Simulation summary

1. bare RuAl(110) following hydrogen adsorption, 8.0 × 10¹⁴ cm⁻² H added, removal of one surface atom as Ru(g), surface unit cell of 1.00 nm²: rev-vdW-DF2//r²SCAN+rVV10 (remark: not checked against measurements; an upper bound; r2SCAN+rVV10's magnetism here may be an artefact) removal energy (at the easiest site found, with any ligands taken from the surface) 7.80 eV
2. a-SiC:H with 42 at.% H (modeled as Si$_{40}$C$_{44}$H$_{60}$), one HCl molecule, lowest-energy site in one cell, centered 2.93 Å from the nearest atom of the pristine glass, shortest H–H contact 1.77 Å: r²SCAN on r²SCAN+rVV10 geometries (remark: not checked against measurements; the glass is a bond-switching model; for the intact gas, which may also react with the glass) solution energy (from the free gas, negative if bound) -0.25 eV
3. (100) facet of δ-ZnCl$_{2}$, reaction Zn(N2H4)* + N2H4(g) → Zn(N2H4)2* at a top Zn atom (originally bonded to 4 Cl), surface unit cell of 1.82 nm²: HSE06-D3(BJ)//r²SCAN+rVV10 (remark: not checked against measurements) reaction energy of the ligand's uptake -1.28 eV
4. Al3 N4 Y1 [Cm, #8], gallium dopant on an yttrium site ($\mathrm{Ga_{Y}}$), chemically ordered alloy, growth conditions giving the lowest formation energy, Δμ(Ga) = 0 eV, Δμ(Y) = -2.62 eV with respect to elemental Ga and Y: r²SCAN with HSE06 band edges + a polaron self-interaction correction (remark: the host itself is unstable; the chemical potentials are unsure; not checked against measurements) formation energy with Fermi level at valence band top (charge +1) -2.61 eV
5. an adlayer of CH on Si-terminated hexagonal MoSi2(10-11), 1.07 nm² cell: rev-vdW-DF2 (remark: not checked against measurements; at best metastable in rev-vdW-DF2; lies above a mixture of thinner and denser layers in rev-vdW-DF2) mean formation energy per adsorbate (11.2 per nm², against CH4(g) and H2(g)) 1.42 eV
6. NH adsorbed on the clean, buckled-dimer Ge(100)-p(2×2) surface, associative (non-dissociative) adsorption at 0.78 nm⁻²: rev-vdW-DF2//r²SCAN+rVV10 (remark: the same calculation in r2SCAN+rVV10 missed its lab check; at best metastable, as a reacted form is lower in r2SCAN+rVV10) adsorption energy (negative if bound) -3.77 eV
7. pristine W(110), bis(cyclopentadienyl)dimethylhafnium adsorbed on a full inhibitor layer of pyridine (bound by pyridine → C5H4N* + ½ H2; 4.7 per nm²), less one molecule per cell,, 1.48 nm² surface unit cell, gas-phase pressure of 10 Pa: transition-state theory on optB88-vdW//r²SCAN+rVV10 (remark: not checked against measurements; with estimated vibrations) log10 of the equilibrium fractional coverage by the intact molecule, ignoring reactions (250 °C) -4.1
8. an isolated pair of neutral Mo and Rh atoms, lowest electronic state found, spin-unrestricted: scalar-relativistic r²SCAN expectation value of S² (1.3 Å apart) 3.76, expectation value of S² (1.4 Å apart) 3.76, expectation value of S² (1.5 Å apart) 3.76, expectation value of S² (1.6 Å apart) 3.77, expectation value of S² (1.8 Å apart) 3.77, expectation value of S² (2 Å apart) 4.07